DFT results

Ag7Co (I4/mmm) | r2SCAN | V/N 17 Å³/atom
Zn6MgTe7 (R3m) | HSE06 | computed E_gap 2.3 eV
AlTi2N (P6_3/mmc) | PBEsol | mean density of states in a window of roughly ±0.2 eV centred on E_F 0.456 states/eV per atom
In2Ga2SeTe3 (R3m), -3.6% biaxial strain in the (0001) plane | SevenNet-l3i5 (machine-learned potential) | V/N 27 Å³/atom
Bi3La4Te (P2/c), biaxial ε_∥ = +0.5%, (100) plane | PBEsol | mean density of states in a window of roughly ±0.4 eV centred on E_F 0.366 states/eV per atom | E_strain 0.390 meV per atom | avg. in-plane stress (+ = tension) 0.356 GPa
SrCu2O2 (I41/amd) | rigid-ion Morse (force field) (remark: doubtful: it relaxed to a cell whose proportions differ from the given one's by over 8%) | V/N 14 Å³/atom
CoFe2 (P-3m1) | MACE-MPA-0 (machine-learned potential) | V/N 12 Å³/atom
InHf2Te4 (P2/m) | SCAN+rVV10 | mean density of states in a window of roughly ±0.2 eV centred on E_F 0.393 states/eV per atom
akimotoite (MgSiO3) (R-3), +1.5% biaxial strain in the (11-20) plane | rigid-ion Morse (force field) | E_strain 3.604 meV per atom | avg. in-plane stress (+ = tension) 3.899 GPa
Co6MnTi (P4/mmm), under biaxial strain of +1.5% in the (001) plane, other dimensions fixed | LDA | mean density of states in a window of roughly ±0.2 eV centred on E_F 1.247 states/eV per atom | maximum local spin moment 1.448 Bohr magnetons | degree of spin polarisation around E_F 23.43 %
GeTi2C2Sn (I-4m2) | HSE06 | V/N 17 Å³/atom
Cs2CaSnO4 (P-1), P2/m order | HSE06 | V/N 17 Å³/atom
Pb3Sn2HgS6 (C2/m), on the lattice of Pb3Sn2HgSe6 | PBEsol | average nearest-neighbor distance 2.727 Å | mean S-site bond distance (CN = 6) 2.996 Å
RhSi2 (Fm-3m) | LDA | mean density of states in a window of roughly ±0.2 eV centred on E_F 0.327 states/eV per atom | avg. Fermi velocity v_F 8.247 10⁵ m/s
ordered Y2Ga0.5Al0.5N3 (C2/m) | HSE06 | mean Al-site bond distance (CN = 6) 2.203 Å
C16H10ZnN4O2 (P-1), +1.2% [100] uniaxial strain | r2SCAN+D3(BJ) (remark: doubtful: the cell isn't fully relaxed) | hole conductivity effective mass (directional harmonic mean) 2.549 m₀ | E_strain 0.102 meV per atom | σ (uniaxial, tension positive) 0.072 GPa